Simulation summary

r²SCAN+rVV10 gives a (001) slab of Ag2HgSnTeS3 [Cm, no. 8] (remark: may be polar) a surface energy of 0.83 J/m2. r²SCAN gives a (021) slab of Y3Pd [Pnma, no. 62] a surface energy of 1.13 J/m2. r²SCAN predicts that a (0001) slab of Ti3Ga2C2 [R-3m, no. 166] has a surface energy of 0.90 J/m2. r²SCAN+rVV10 predicts that a (001) slab of Zn2Sn2As3P [C2, no. 5] has a surface energy of 0.81 J/m2.